DFT results

According to r²SCAN, an O vacancy occupied by a single H atom in amorphous In-Ga-Zn-O (In:Ga:Zn = 2:1:2) (charge -1, with H bonded to In at 1.84 Å, Zn at 2.12 Å, In at 2.30 Å, and 2.45 Å from the nearest O) (remark: a learned potential made the glass; this method's wavenumbers just missed their lab check) has a maximum harmonic vibrational wavenumber of H of 1361 1/cm and a Bader charge of H of -0.46 e.